First-principles data

Pt6Hf2C in Fm-3m, #225 was studied in vdW-DF-cx (remark: doubtful: it includes the strain energy of another functional's geometry), where its formation energy equals -0.45 eV per atom.

Within BEEF-vdW, La3BiSe2 in P-3m1 (+0.5% biaxial strain in the (0001) plane) is found to have a volume of 31.8 Å³ per atom.